We ran DFT (r2SCAN) on Sr$_2$Sb$_2$O$_7$ weberite and found that its phonon free energy at 50 K is 65 meV per atom, its phonon free energy at 100 K is 63 meV per atom, its phonon free energy at 200 K is 53 meV per atom, its phonon free energy at 298 K is 36 meV per atom, its phonon free energy at 600 K is -53 meV per atom and its phonon free energy at 1000 K is -227 meV per atom.
We ran DFT (r2SCAN) on Ag3PSe4 [Pmn21] and found that its average linear CTE at 100 K is 20.0 ppm/K, its average linear CTE at 200 K is 22.0 ppm/K and its average linear CTE at room temperature is 23.0 ppm/K.
We ran HSE06 with spin–orbit coupling on BaSrSn [Pnma] and found that its a-axis Seebeck coefficient α$_a$ (undoped, T = 300 K) is 164 μV K⁻¹, its a-axis Seebeck coefficient α$_a$ (undoped, T = 600 K) is 85 μV K⁻¹, its a-axis Seebeck coefficient α$_a$ (undoped, T = 900 K) is 37 μV K⁻¹, its undoped thermopower at room temperature with ∇T along b is -253 μV K⁻¹, its undoped thermopower at 600 K with ∇T along b is -220 μV K⁻¹ and its undoped thermopower at 900 K with ∇T along b is -188 μV K⁻¹.
When n-type carriers in ferroelectric SrBi$_2$Nb$_2$O$_9$ is calculated with HSE06 with spin–orbit coupling, the (PF/τ)_max (300 K) is 8.6 ×10¹⁰ W/(m K² s), the (PF/τ)_max (600 K) is 18 ×10¹⁰ W/(m K² s) and the (PF/τ)_max (900 K) is 29 ×10¹⁰ W/(m K² s).